Calculated properties

HSE06-D3(BJ)//r2SCAN+rVV10 predicts that the etch step (*O)SiF(CH3)2 + HCl(g) → *OH + SiClF(CH3)2(g) (HCl breaking the last Si-O back bond) on α-cristobalite SiO2(101) with 4.9 single silanols per nm² (1.63 nm² cell) has a bottom of the slab's unoccupied states relative to vacuum at the end of the step, with any evolved gas removed of -1.44 eV.

HSE06-D3(BJ)//r2SCAN+rVV10 predicts that the reaction O-H* + AlMeCl2 → O-AlCl2* + CH4 (first ligand exchange) on hydroxylated α-Al2O3(0001) surface bearing 15.3 bridging OH per nm² (cell area 1.37 nm²) has a lowest unoccupied orbital energy of the slab on the vacuum scale after the step, once any gaseous product has left of -1.62 eV.

HSE06-D3(BJ)//r2SCAN+rVV10 gives the etch step (*Ge)SiH3 + H2O(g) → *GeH + SiH3(OH)(g) (H2O breaking the last Si-Ge back bond) on Ge(111), with one H on each top Ge atom (1.25 nm² cell) (remark: its k-points omit Γ, so the gap may be too wide) a bottom of the slab's unoccupied states relative to vacuum at the end of the step, with any evolved gas removed of -3.05 eV.

HSE06-D3(BJ)//r2SCAN+rVV10 gives the reaction O-AlMeCl* + H2O → O-AlCl(OH)* + CH4 (co-reactant's ligand exchange; following O-H* + AlMe2Cl → O-AlMeCl* + CH4; the grafted Al is bonded to one O and one OH of the surface) on a-HfO2 slab with a surface OH concentration of 6.7 per nm² (cell area 1.19 nm²) (remark: one patch of a glass that a learned potential made) a lowest unoccupied orbital energy of the slab on the vacuum scale after the step, once any gaseous product has left of -1.48 eV.